Calculated properties

- monoclinic Ti₂SiGe₃(100) surface (C2, no. 5), 4.3 Å film: DFT-PBEsol electron work function 4.5 eV
- orthorhombic Rb₂Al₂As₂O₇ (Imm2, no. 44), N on the O site (N_O) (3-fold site), 14.3% N: HSE06@PBE (remark: doubtful: differences from other cells or methods may come from unequal k-meshes, smearings or other settings) maximum atom-resolved spin moment 0.279 Bohr magnetons
- monoclinic Ga₄TeSe₃ (Cm, no. 8): PBE+D3 directionally averaged hole effective mass (harmonic mean) 0.240 m0
- orthorhombic Hf₃Si₃P₈ (Imm2, no. 44): DFT (LDA) DOS near E_F (about ±0.4 eV) 0.343 states/eV per atom
- C54 TiSi2 (Fddd), (001) surface, 12.7 Å film: DFT-r2SCAN electron work function 3.7 eV; vs expt.: TiSi2 (Fddd): work function = 3.95 eV
- triclinic ZrSn₃Se₃S₅ (P1, no. 1): PET-MAD-S 1.6+D3(BJ) (machine-learned potential) atomic volume 24 Å³/atom
- TaW3S6Te2 (P3m1), Sb substituting for Te (next to 3 W), 25% Sb: DFT (LDA) (remark: doubtful) DOS near E_F (about ±0.4 eV) 0.315 states/eV per atom
- NbO2 (P63/mmc), sheet, 3 layers: DFT-r2SCAN DOS near E_F (about ±0.2 eV) 0.749 states/eV per atom
- rhombohedral Ga₂TeSe (R3m, no. 160), two-dimensional structure, 1 layer: PBE+D3(BJ) heat of formation -0.4 eV per atom
- tetragonal yttrium(III) phosphate(110) surface, 9.7 Å film: DFT-PBEsol γ_surf 0.9 J/m²
- tetragonal caesium superoxide(100) surface (I4/mmm, no. 139), 4.5 Å film: DFT-PBE mean nearest-neighbor separation 1.889 Å, film thickness measured between the outermost atomic centers 1.964 Å, shortest interatomic distance d_min 1.340 Å
- tetragonal hafnium titanate (I4₁/a, no. 88): PBE+U (remark: doubtful: it includes the strain energy of another functional's geometry) mixing energy relative to HfO₂ and TiO₂ in the P42/nmc structure -62.46 meV/atom
- orthorhombic HfMoCo₂Si₂ (Pmn2₁, no. 31): WC (remark: doubtful: it includes the strain energy of another functional's geometry) heat of formation -0.7 eV per atom
- 4H-gold(0001) surface, 4.8 Å film: EAM (force field) γ_surf 0.7 J/m²; vs expt.: Au (fcc, Fm-3m): mean surface energy = 1.4 J/m²
- monoclinic YScInN₃ (C2/m, no. 12): DFT-PBEsol heat of formation -1.2 eV per atom
- Nb2AsP (Imm2): DFT-PBEsol DOS near E_F (about ±0.4 eV) 0.274 states/eV per atom